Compound, Case, Theory, Remark, Segregation energy from a substitutional site in bulk Mo (negative if bound) [eV]
Ge at the Σ5 (001) twist grain boundary in bcc Mo, "substituting for Mo 0.4 Å from the boundary plane, one solute atom per 0.99 nm²", r2SCAN meta-GGA, this method missed its lab check, -0.94